Pd [Fm-3m], in shear on (111) along [11-2], other stresses relaxed by PBEsol (remark: the same calculation in r2SCAN missed its lab check) => ideal shear strength (first peak of the true stress) 2.37 GPa
gas-phase dissociation BCl2(NEt2)⁺ → BCl(NEt2) + Cl⁺ by ωB97M-V//ωB97X-D3(BJ) (remark: not checked against measurements) => dissociation energy at 0 K 9.37 eV
Cl₂ adsorbed on the clean, buckled-dimer Ge(100)-p(2×2) surface, coverage 0.78 per nm², reacted: split into 2 × Cl (on Ge), 1 Cl-Cl bond opened by r2SCAN+rVV10 => nonlocal dispersion term of the adsorption energy -0.17 eV
Ba₃Pb₅ [Cmcm], r2SCAN structure, axes b < a < c by r2SCAN + SOC => mean Fermi velocity 2.73 ×10⁵ m/s
OH-covered Co/Si-terminated CoSi₂(110), 1.21 nm² cell by optB88-vdW//rev-vdW-DF2 (remark: not checked against measurements; the surface itself rearranges) => mean formation energy per adsorbate (9.9 per nm², against H2O(g) and H2(g)) -0.98 eV, mean formation energy per adsorbate (11.5 per nm², against H2O(g) and H2(g)) -0.97 eV
Si3H8 adsorbed on Si-terminated ZrSi2(021) (axes c < a < b) by r2SCAN+rVV10//rev-vdW-DF2 (remark: the same calculation in rev-vdW-DF2 missed its lab check; a pose with a barely broken bond is lower; some starts fell apart, so it may be short-lived) => adsorption energy (negative if bound) -0.77 eV, formation energy (against SiH4(g) and H2(g)) -0.59 eV
monoclinic HfO2(001) between Ti3AlC(001) electrodes, Al atom (bonded to 8 Ti at 2.69 to 2.86 Å and 1 Hf at 3.00 Å; in the electrode's outer plane) in a stack by PBEsol ΔSCF on r2SCAN geometries (remark: atoms' shifts narrowly missed their lab check; one small model of the interface; the stack's own moments are left out; the frozen core made Al's shifts 12% off in test molecules) => core-level Al 2p binding-energy shift (relative to the mean line inside the electrode) -0.46 eV, initial-state part of the Al 2p shift (relative to the mean line inside the electrode) -0.36 eV, final-state (screening) part of the Al 2p shift (relative to the mean line inside the electrode) -0.10 eV
bare Ru(0001) surface, inhibitor layer of butylamine (bound by BuNH2 → C4H10N* + ½ H2), 1.57 nm² cell, 0.6 molecules per nm² by r2SCAN+rVV10 => fraction of the surface covered by the molecules' van der Waals spheres 0.21, diameter of the widest opening 8.9 Å, mean height of the molecules' top atoms above the surface 4.5 Å
4H-silicon carbide [P6₃mc], Hᵢ–Sc(Si), 4H polytype, charge 0, Cs symmetry, local vibrational mode: the 2nd highest of 4, a bend or wag of H across its bond to C by r²SCAN => share of the mode's kinetic energy (on the defect's H) 0.90, angle of the motion from the c axis (for the defect's H) 23 degrees
wurtzite ZnO [P63mc], Sn on Zn's site, charge +2 by r²SCAN => distance from Sn to O (the 3 nearest O) 1.98 Å, stretching force constant between Sn and O (the 3 nearest O) 15.9 eV/Å², distance from Sn to O (the 4th nearest O) 1.99 Å, stretching force constant between Sn and O (the 4th nearest O) 14.6 eV/Å²
gas-phase reaction RhCp(C2H4)(CO) → RhCp(CO) + C2H4 by ωB97M-V//PBE0-D3(BJ) (remark: not checked against measurements; a ground state's spin is unsure) => bond dissociation enthalpy at 298 K 188.7 kJ/mol, Gibbs energy of reaction at 298 K and 1 bar 138 kJ/mol, Gibbs energy of reaction at 500 K and 1 bar 103 kJ/mol, Gibbs energy of reaction at 700 K and 1 bar 69 kJ/mol
titanium nitride (TiN) [Fm3̄m], Fe(Ti) defect by PBEsol on r2SCAN geometries (remark: not checked against measurements) => solution energy (against bulk Fe and bulk Ti) 4.04 eV
H/Si(111) at a coverage of one H on every top-layer Si atom, etch step (*Si)3SiH + I(g) → (*Si)3Si• + HI(g) (I• taking H), 1.15 nm² cell by transition-state theory on r2SCAN+rVV10 (remark: this method missed its lab check on barriers; semilocal DFT tends to lower or remove radicals' barriers; the products lie above the transition state; the saddle may be that of another motion) => log10 of the rate constant of crossing the barrier in s⁻¹ (from the adsorbed state, 25 °C) 7.0, log10 of the rate constant of crossing the barrier in s⁻¹ (from the adsorbed state, 250 °C) 10.1, log10 of the rate constant of crossing the barrier in s⁻¹ (from the adsorbed state, 600 °C) 11.8
amorphous SiCN:H with a hydrogen content of 39 at.% (simulation cell Si₃₆N₂₂C₂₈H₅₄), one triplet O2 molecule, at one cell's bottleneck, in a ring of 12 Si, 5 C and 7 N atoms, centred 1.47 Å from the nearest atom of the undisturbed glass, closest contact O to H 2.00 Å by r2SCAN on r2SCAN+rVV10 geometries (remark: not checked against measurements; the glass is a bond-switching model; the search can miss sites where the gas takes an electron or reacts) => barrier to permeation (highest point of the easiest path through the glass, relative to the free gas) 1.28 eV, barrier to diffusion (highest point of the easiest path through the glass, relative to the lowest site) 1.38 eV
reaction tmm* → CH2C(CH)CH2* + H* on Mo/N-terminated β-Mo2N(001), tmm: trimethylenemethane by harmonic transition-state theory on r2SCAN+rVV10//rev-vdW-DF2 (remark: the same calculation in rev-vdW-DF2 missed its lab check on barriers; the program warned about an electronic state) => log10 of the forward rate constant in s⁻¹ (200 °C) 7.5, log10 of the forward rate constant in s⁻¹ (300 °C) 8.4, log10 of the forward rate constant in s⁻¹ (400 °C) 9.1, log10 of the backward rate constant in s⁻¹ (300 °C, per site at unit coverages) 7.0
alpha-quartz SiO2 [P3221], C on Si's site next to P on Si's site, charge +1, C1 symmetry by RPBE at r2SCAN's lattice => mean distance from C to 3 O neighbours (for the defect's C) 1.294 Å, bond length P-O (the shortest at the defect) 1.478 Å
InGaZnO₄ (amorphous), O atom (neighbours Ga at 1.93 Å (which has 5 O), Zn at 2.15 Å (4 O), In at 2.23 Å (6 O), In at 2.23 Å (4 O); 2.47 Å from the defect) at an O vacancy (charge +2; the missing O was bonded to 1 In, 1 Ga and 1 Zn; nearest metals Ga at 2.1 Å, Zn at 2.1 Å, In at 2.5 Å, Ga at 3.0 Å and Zn at 3.4 Å) by HSE06 ΔSCF on r2SCAN geometries (remark: not checked against measurements; a learned potential made the glass; without the cell's charged background, about 0.2 eV higher per unit of positive charge) => core-level O 1s binding-energy shift (relative to its element's mean in the defect-free film) 0.45 eV
boron nitride (BN) [F4̄3m], Ni(B) defect by DD-RSH-CAM => distance from the Ni atom to its nearest neighbour, N (charge -2) 1.83 Å, displacement of the Ni atom from the lattice site (charge -2) 0.02 Å
SiHF adsorbed on Mo(111) by optB88-vdW//rev-vdW-DF2 (remark: the same calculation in rev-vdW-DF2 missed its lab check; some starts fell apart, so it may be short-lived) => formation energy (against HF(g), SiH4(g) and H2(g)) -3.04 eV
cyclo-C(CCH₂)CCCHCH adsorbed on the Ni/Si-terminated NiSi(111) surface by optB88-vdW//rev-vdW-DF2 (remark: the same calculation in rev-vdW-DF2 missed its lab check) => formation energy (against CH4(g) and H2(g)) 7.73 eV
amorphous Al2O3, one N2 molecule, at one cell's bottleneck, centred 1.42 Å from the nearest atom of the undisturbed glass, closest contact N to Al 1.99 Å by rev-vdW-DF2 on r2SCAN+rVV10 geometries (remark: not checked against measurements; a learned potential made the glass; bonds of the glass change; for the intact gas, which may also react with the glass; one of the path's saddles is unconfirmed, so the barrier may be too low; a lower path may be missing) => barrier to permeation (highest point of the easiest path through the glass, relative to the free gas) 4.50 eV, barrier to diffusion (highest point of the easiest path through the glass, relative to the lowest site) 3.08 eV
a-In–Ga–Zn–O with cation ratio In:Ga:Zn = 1:1:2, Zn atom (bonded to 4 O; 2.91 Å from the defect) at interstitial H (charge -1; as H on metal; nearest metals Zn at 1.7 Å, Ga at 1.7 Å, Zn at 2.9 Å, Zn at 3.0 Å and In at 3.3 Å) by HSE06 on r2SCAN geometries (remark: such values missed their lab check; a learned potential made the glass; usually not the lowest form at this charge; includes a lasting rearrangement of the glass; the sign means little, as η is near 1) => quadrupole coupling C_Q of ⁶⁷Zn 21.8 MHz
β-Si₃N₄(0001) surface with OH and NH densities of 6.0 and 6.0 nm⁻², respectively, reaction O-H* + HfCp2Me2 → O-Hf(C5H5)2Me* + CH4 (HfCp2Me2 = bis(cyclopentadienyl)dimethylhafnium), 1.50 nm² cell, gas at 10 Pa by transition-state theory on HSE06-D3(BJ)//r2SCAN+rVV10 (remark: r2SCAN+rVV10 missed its lab check on sticking probabilities; the slab has a lower form) => Arrhenius activation energy of the reaction from the adsorbed state (250 °C) 0.37 eV, log10 of the rate constant of the reaction from the adsorbed state in s⁻¹ (250 °C) 8.4, log10 of the reverse rate constant in s⁻¹ (250 °C) -10.9, log10 of the reaction probability per collision (250 °C) -2.9
reaction Ni(dmap)2(g) + 2 SiH3CH3(g) → NiSi2(s) + 2 CH3CHCHN(CH3)CH3(g) + 2 CO(g) + 7 H2(g), dmap: 1-dimethylamino-2-propoxide by ωB97M-V with measured sublimation enthalpies and rev-vdW-DF2's formation energy of the solid (remark: this method missed its lab check) => reaction enthalpy at 298 K 2.76 eV